First-principles data

[r2SCAN] HfZr4N4 [I4/m], Bi substituting for Hf, 1 in 4: near-Fermi-level density of states (DOS, window half-width ≈ 0.4 eV) = 0.360 states/eV per atom
[r2SCAN] Co₃Si [I4/mcm]: near-Fermi-level density of states (DOS, window half-width ≈ 0.4 eV) = 0.974 states/eV per atom, spin polarization near the Fermi level = -64.83 %, maximum site-projected spin moment = 1.318 μB